Formula  Case  Method  Remark  C_Q (e²qQ/h) of ¹¹⁵In [MHz]
amorphous InGaZnO4 of low density (5.53 g/cm³)  In atom (bonded to 5 O at 2.07 to 2.20 Å), defect-free, quenched sample 5  HSE06 on r2SCAN geometries  such values missed their lab check, which had only other elements; a learned potential made the glass  173